Calculations on cubic AgFeIr₂ (space group Fm3̄m, No. 225) with SOGGA (remark: without LO-TO splitting) yield a highest-frequency Γ mode without LO–TO splitting of 232 cm-1.
Calculations on trigonal U₃O₈ (space group P3̄1m, No. 162) with DFT-r2SCAN yield an enthalpy of formation of -3.17 eV atom⁻¹. Experiment gives U3O8 (α, Amm2) a formation enthalpy of -854.1 kcal/mol (298 K, combustion calorimetry).
Calculations on trigonal PtZrSnSe₆ (space group P312, No. 149) with rev-vdW-DF2 yield a mean atomic volume of 25.4 Å³/atom.
With SevenNet-0 (machine-learned potential), we obtain for tetragonal Mg₄ZrAg₅ (space group P4/mmm, No. 123) (+1% biaxial strain in the (110) plane) a strain energy per atom of 0.910 meV/atom and a mean in-plane stress σ∥ (positive = tensile) of 0.751 GPa.
Calculations on orthorhombic Pt₂Ag (space group Cmmm, No. 65) with DFT-r2SCAN yield a density of states within about 0.4 eV of the Fermi energy of 0.908 states/eV per atom.
Calculations on SrPbW2S8 (space group I-4) with DFT-HSE06 yield an enthalpy of formation of -0.68 eV atom⁻¹.
With SevenNet-0 (machine-learned potential), we obtain for orthorhombic ordered Ga₀.₅Al₀.₅P₀.₅As₀.₅ (space group Pmm2, No. 25) (at 1.5 GPa) a mean atomic volume of 21.7 Å³/atom.
Calculations on tetragonal RhCo₂Ir₂Al₅ (space group P4/mmm, No. 123) with DFT-r2SCAN yield an aggregate shear-wave velocity VS of 3.665 km s⁻¹ and a Debye temperature (elastic) of 520.8 K.
Calculations on NaLaRu2O6 (space group P4/mmm) with SevenNet-l3i5 (machine-learned potential) yield an arithmetic mean of the Voigt and Reuss shear moduli of 45.08 GPa, an aggregate Young's modulus Y (VRH) of 124.2 GPa, an elastic stiffness coefficient c11 of 270.4 GPa, an elastic stiffness coefficient c12 of 93.72 GPa, an elastic stiffness coefficient c13 of 135.8 GPa and an elastic stiffness coefficient c33 of 248.0 GPa.
With DFT-r2SCAN, we obtain for rhombohedral Mg₂ScPd₉ (space group R3̄m, No. 166) (at 16 GPa) a density of states within about 0.4 eV of the Fermi energy of 0.560 states/eV per atom.
Calculations on Cs2Ca2AsSb (space group P4mm) with DFT-r2SCAN yield a mean atomic volume of 40.5 Å³/atom.
Calculations on cubic Zn₆InO₈ (space group Fm3̄m, No. 225) with DFT-PBEsol yield a mean atomic volume of 14.0 Å³/atom.
With DFT-PBEsol, we obtain for tetragonal Zn₂InAs₂ (space group I4/mmm, No. 139) a mean atomic volume of 20.4 Å³/atom.
Calculations on orthorhombic MnB₄ (space group Pnnm, No. 58) (+1.5% uniaxial strain along [100]) with r2SCAN+rVV10 yield a magnetic moment per atom of 0.13 μ_B/atom.
With OFR2, we obtain for Mo2ReSSe5 (space group Cm) a density of states within about 0.2 eV of the Fermi energy of 0.537 states/eV per atom.
With DFT-r2SCAN, we obtain for TaW7 (space group C2/m) (-0.8% uniaxial strain along [100]) a mean atomic volume of 16.1 Å³/atom.